crystal & symmetry & case & method & remark & result \\
\hline
Ca$_3$PdGa$_3$Ge$_2$ & No. 189 & under biaxial strain of +2% in the (0001) plane & vdW-DF-cx & - & average DOS within approximately ±0.2 eV of the Fermi level 0.313 states/eV per atom \\
ZrTaV$_6$ & No. 38 & constrained to the ZrTaNb$_6$ lattice & r2SCAN meta-GGA & doubtful: a control may not isolate what it is meant to, or may not be quite as described & average DOS within approximately ±0.2 eV of the Fermi level 1.389 states/eV per atom \\
CsCl-type TaMo & - & - & r2SCAN meta-GGA & - & average DOS within approximately ±0.2 eV of the Fermi level 0.637 states/eV per atom; mean Fermi velocity ⟨v$_F$⟩ 7.515 10⁵ m/s \\
ScFeC$_2$ & No. 38 & under biaxial strain of -0.8% in the (001) plane & r2SCAN meta-GGA & - & average DOS within approximately ±0.2 eV of the Fermi level 0.481 states/eV per atom; mean Fermi velocity ⟨v$_F$⟩ 2.711 10⁵ m/s; spin polarization around the Fermi energy -54.65 %; maximum site-projected spin moment 1.686 μB \\
Rh$_3$Co$_2$ & No. 65 & - & DFT (PBEsol) & - & average DOS within approximately ±0.2 eV of the Fermi level 1.329 states/eV per atom; spin polarization around the Fermi energy 6.02 %; polycrystalline shear modulus in the Voigt-Reuss-Hill approximation 125.8 GPa; VRH Young's modulus 324.2 GPa; maximum site-projected spin moment 1.763 μB; Poisson's ratio (Voigt–Reuss–Hill average) 0.288 \\
PdNi$_2$ & No. 164 & - & WC & - & average DOS within approximately ±0.2 eV of the Fermi level 1.667 states/eV per atom; mean Fermi velocity ⟨v$_F$⟩ 2.557 10⁵ m/s; spin polarization around the Fermi energy -77.75 %; maximum site-projected spin moment 0.779 μB \\
CaLaRu$_4$Ge$_4$ & No. 123 & - & r2SCAN meta-GGA & - & average DOS within approximately ±0.2 eV of the Fermi level 0.447 states/eV per atom; polycrystalline shear modulus in the Voigt-Reuss-Hill approximation 60.63 GPa; VRH Young's modulus 155.2 GPa; stiffness matrix element C11 216.8 GPa; stiffness matrix element C12 91.48 GPa; stiffness matrix element C13 74.64 GPa \\
FeB & No. 187 & ε_[1-100] = +0.75%, uniaxial & HSE06 hybrid DFT & - & average DOS within approximately ±0.2 eV of the Fermi level 0.274 states/eV per atom; mean Fermi velocity ⟨v$_F$⟩ 5.680 10⁵ m/s; E$_{strain}$ 0.630 meV/atom; axial stress under uniaxial loading (tensile positive) 3.422 GPa \\
NbTiMoSe$_6$ & No. 156 & - & HSE06 hybrid DFT & - & average DOS within approximately ±0.2 eV of the Fermi level 0.154 states/eV per atom; spin polarization around the Fermi energy -29.28 % \\
TiNbMo$_2$O$_6$ & No. 146 & external pressure of 2.5 GPa & r2SCAN meta-GGA & - & average DOS within approximately ±0.2 eV of the Fermi level 0.220 states/eV per atom; spin polarization around the Fermi energy -85.98 %; maximum site-projected spin moment 1.814 μB \\
Ca2Mg3Cu2 & C2/m & - & DFT-LDA & - & average DOS within approximately ±0.2 eV of the Fermi level 0.498 states/eV per atom \\
BaEr$_2$CoO$_5$ & No. 71 & - & DFT (PBEsol) & - & average DOS within approximately ±0.2 eV of the Fermi level 1.163 states/eV per atom; spin polarization around the Fermi energy -93.20 %; maximum site-projected spin moment 2.754 μB \\
V$_6$CrGe & No. 200 & - & DFT (PBEsol) & - & average DOS within approximately ±0.2 eV of the Fermi level 0.829 states/eV per atom \\
SrYFe$_2$O$_5$ & No. 123 & - & N12 & - & average DOS within approximately ±0.2 eV of the Fermi level 0.551 states/eV per atom; spin polarization around the Fermi energy -44.87 %; maximum site-projected spin moment 2.561 μB \\
Nb4TaC5 & I4/m & on the lattice of Hf4TaC5 & DFT (PBEsol) & - & average DOS within approximately ±0.2 eV of the Fermi level 0.390 states/eV per atom \\
RuPt & P4/mmm & +2.25% shear strain between [001] and [100] & rSCAN & - & average DOS within approximately ±0.2 eV of the Fermi level 1.327 states/eV per atom; mean Fermi velocity ⟨v$_F$⟩ 4.896 10⁵ m/s \\
Ta$_5$W$_3$ & No. 123 & - & r2SCAN meta-GGA & - & average DOS within approximately ±0.2 eV of the Fermi level 0.898 states/eV per atom \\
ReSeTe & - & nanosheet & DFT-LDA & - & average DOS within approximately ±0.2 eV of the Fermi level 0.647 states/eV per atom \\
CdSe & Fm-3m & - & AM05 & - & average DOS within approximately ±0.2 eV of the Fermi level 0.316 states/eV per atom; mean Fermi velocity ⟨v$_F$⟩ 4.102 10⁵ m/s \\
InAlMn$_2$N & P4/mmm & on the lattice of Mn2FeInN & SCAN & doubtful: it relaxed to a cell whose proportions differ from the given one's by over 8% & average DOS within approximately ±0.2 eV of the Fermi level 0.543 states/eV per atom; spin polarization around the Fermi energy -43.29 %; maximum site-projected spin moment 3.466 μB \\
TiTeSe$_2$ & No. 6 & ε_[100] = +1.2%, uniaxial & r²SCAN+D3(BJ) & doubtful: the average over energy may be far from the value at the Fermi level itself, and can even change the other way & average DOS within approximately ±0.2 eV of the Fermi level 0.168 states/eV per atom \\
Ta$_4$Mo & No. 87 & - & SCAN & - & average DOS within approximately ±0.2 eV of the Fermi level 1.049 states/eV per atom \\
WRu & No. 129 & - & DFT (PBEsol) & - & average DOS within approximately ±0.2 eV of the Fermi level 1.120 states/eV per atom; mean Fermi velocity ⟨v$_F$⟩ 4.097 10⁵ m/s \\
W$_3$Pt & No. 223 & constrained to the Nb$_3$Pt lattice & TPSS & - & average DOS within approximately ±0.2 eV of the Fermi level 1.041 states/eV per atom \\
Ta3NbC4 & Fmm2 & on the lattice of NbW3C4 & DFT (PBEsol) & - & average DOS within approximately ±0.2 eV of the Fermi level 0.715 states/eV per atom \\
CoCuAl & I4mm & - & LDA (VWN) & - & average DOS within approximately ±0.2 eV of the Fermi level 0.497 states/eV per atom; mean Fermi velocity ⟨v$_F$⟩ 3.764 10⁵ m/s \\
Pb$_2$RuTaO$_6$ & No. 123 & under biaxial strain of +2% in the (110) plane & r²SCAN+SOC & - & average DOS within approximately ±0.2 eV of the Fermi level 0.211 states/eV per atom; maximum site-projected spin moment 0.762 μB; maximum magnitude of the site-projected orbital moment 0.010 μB \\
Co4Pd & R-3m & no spin & DFT-LDA & - & average DOS within approximately ±0.2 eV of the Fermi level 2.344 states/eV per atom \\
Zn6LaSc & P4/mmm & - & WC & - & average DOS within approximately ±0.2 eV of the Fermi level 0.357 states/eV per atom \\
SrAu$_3$Ni$_2$ & No. 191 & - & HSE06 hybrid DFT & doubtful: the cells may be in different spin or electronic states, so their differences needn't come from the stated change & average DOS within approximately ±0.2 eV of the Fermi level 0.480 states/eV per atom \\
fluorite-type AuIn$_2$ & - & ε_[111] = -1.5%, uniaxial & DFT (PBEsol) & - & average DOS within approximately ±0.2 eV of the Fermi level 0.344 states/eV per atom; mean Fermi velocity ⟨v$_F$⟩ 11.43 10⁵ m/s; E$_{strain}$ 0.740 meV/atom; axial stress under uniaxial loading (tensile positive) -0.929 GPa \\
ordered LaNi$_2$Ga$_{0.5}$Al$_{1.5}$ & No. 115 & constrained to the La$_2$Pt$_4$GaAl$_3$ lattice & AM05 & - & average DOS within approximately ±0.2 eV of the Fermi level 0.959 states/eV per atom \\